Calculated properties

Pr2IrPt3 [R-3m] by DFT (r2SCAN) → Pt d-projected density of states at the Fermi level 0.50 per eV per Pt atom